Calculated properties

Formula & Space group & System & Method & Remark & Result \\
\hline
tetragonal AgIn$_2$AsTe$_2$ & I$\bar{4}$m2 & - & HSE06 & - & atomic volume 32 A^3/atom \\
cubic Mg$_2$PdSn & F$\bar{4}$3m & - & r2SCAN & - & net magnetic moment μ 0.0 μ_B/atom \\
tetragonal LiCuO & I4/mmm & - & TASK & - & calculated E$_g$^dir − E$_g$ (TASK) 0.47 eV \\
monoclinic Mg(BrO$_3$)$_2$·H$_2$O & P2$_1$/c & - & r2SCAN0 & without LO-TO splitting & highest Γ-point phonon frequency 3749 cm-1 \\
MgMnF5 & C2/c & - & r2SCAN+U & - & net magnetic moment μ 0.0 μ_B/atom \\
tetragonal AgZnInTe$_3$ & I$\bar{4}$2d & - & HSE06 & - & atomic volume 32 A^3/atom \\
trigonal ScCu$_3$Al$_2$ & P$\bar{3}$m1 & (10$\bar{1}$3) surface & r2SCAN & - & E$_{surf}$ 1.3 J/m² \\
tetragonal Pt$_7$InGe$_2$ & I4/mmm & - & r2SCAN & - & atomic volume 16 A^3/atom \\
tetragonal Ag$_2$GaBS$_4$ & I$\bar{4}$ & temperature: 600, bands: hse06, carriers: electrons, doping: 19 & phonons at Γ and the response to a field (r2SCAN) & - & ε$_s$ (AMSET input) 9.4; effective polar optical phonon energy ħω_po 35 meV \\
trigonal PbAs$_2$O$_6$ & P$\bar{3}$1m & (10$\bar{1}$1) surface & r2SCAN & - & E$_{surf}$ 0.6 J/m² \\
monoclinic YAl$_3$N$_4$ & Cm & - & HSE06 & - & valence band complexity factor N$_v$*K* from HSE06 2.8; minimum effective mass of holes over all directions at the HSE06 level 1.45 m_0; HSE06 minimum direct VB1–VB2 splitting near the VBM 0.22 eV; assured N$_v$*K* for holes (HSE06) 2.8; assured DOS mass m$_d$* for holes from HSE06 5.80 m_0 \\
rhombohedral SrMg$_2$(AsO$_4$)$_2$ & R$\bar{3}$ & - & r2SCAN & - & formation energy per atom -2.3 eV/atom \\